Calculated properties

Formula & Symmetry & Case & Functional & Remark & Result \\
\hline
ScInAl$_{2}$O$_{6}$ & R3 & - & TPSS & doubtful: it includes the strain energy of another functional's geometry & E$_{form}$ -2.84 eV atom⁻¹ \\
MoSeTe & P$\bar{6}$m2 & +2% (0001) biaxial strain, out-of-plane dimension fixed & rev-vdW-DF2 & - & E(ε) − E(0) 9.764 meV atom⁻¹; avg. in-plane stress (+ = tension) 3.427 GPa \\
MoSTe & R3m & -0.8% biaxial strain parallel to (0001) & r²SCAN+D3(BJ) & - & theoretical minimum direct band gap 1.510 eV \\
RuNbN2 & P4/mmm & - & PET-MAD-S 1.6 (machine-learned potential) & - & atomic volume 10.3 A^3/atom \\
cubic PbTiO$_{3}$ & - & - & TPSS & - & direction-averaged hole mass m$_{h}$ (harmonic mean) 0.426 m_e \\
WMoTa$_{2}$S$_{8}$ & P3m1 & - & r2SCAN & - & theoretical band-gap energy 0.00 eV \\
SiSn & Imm2 & - & HSEsol & - & theoretical band-gap energy 0.26 eV \\
LaYO$_{3}$ & P3m1 & - & GW (G₀W₀@PBE) & - & theoretical minimum direct band gap 6.178 eV \\
HfZrTiN$_{3}$ & P3m1 & +2.4% (0001) biaxial strain, out-of-plane dimension fixed & PBEsol & - & near-Fermi-level density of states (DOS, window half-width ≈ 0.2 eV) 0.363 states/eV per atom; E(ε) − E(0) 23.01 meV atom⁻¹; avg. in-plane stress (+ = tension) 13.67 GPa \\
Hf$_{4}$Zr$_{2}$CN$_{5}$ & Cm & - & r2SCAN & - & atomic volume 11.8 A^3/atom \\
CsKF$_{2}$ & P4/mmm & fixed CsRbF$_{2}$ cell & LDA & - & theoretical band-gap energy 4.49 eV \\
Ti$_{2}$AlRuO$_{6}$ & R3 & - & SevenNet-0 (machine-learned potential) & - & atomic volume 10.0 A^3/atom \\